With DFT-HSE06, we obtain for V_O–N complex near the a-Al2O3/a-InGaZnO4 interface (depth in a-InGaZnO4 = 2.5 Å, relative to interface 2) (remark: one site in one model; this method missed its lab check) an isotropic hyperfine coupling constant A_iso of the 14N nucleus with the most spin density, charge state +3 of 18.0 MHz.
With DFT-HSE06, we obtain for a complex of one oxygen vacancy and added NH near the boundary between an amorphous SiO2 film and the underlying amorphous InGaZnO4 (atomistic model 2) (depth in a-InGaZnO4 = 1.3 Å, relative to interface 2) (remark: one site in one model; this method missed its lab check) an isotropic hyperfine coupling constant A_iso of the 14N nucleus with the most spin density, charge state +1 of 25.5 MHz.
With DFT-HSE06, we obtain for V_O–N complex near the a-Al2O3/a-InGaZn4O7 interface (depth in a-InGaZn4O7 = 6.4 Å, relative to interface 1) (remark: one site in one model; this method missed its lab check) an isotropic hyperfine coupling constant A_iso of the 14N nucleus with the most spin density, charge state 0 of 26.7 MHz.
Calculations on an N dangling bond (backed by two Si) with added H near the interface of SiO2 on Si3N4 (depth in a-Si3N4 = 6.6 Å, relative to interface 2) with DFT-HSE06 (remark: one site in one model; this method missed its lab check) yield an isotropic hyperfine coupling constant A_iso of the 14N nucleus with the most spin density, charge state +1 of 17.0 MHz.
With DFT-HSE06, we obtain for a complex of one oxygen vacancy and one added nitrogen atom near the boundary between an amorphous Al2O3 film and bixbyite-phase In2O3(001) (site in bixbyite In2O3, depth 0.0 Å, origin at interface 1) (remark: one site in one model; this method missed its lab check) an isotropic hyperfine coupling constant A_iso of the 14N nucleus with the most spin density, charge state +2 of 36.5 MHz.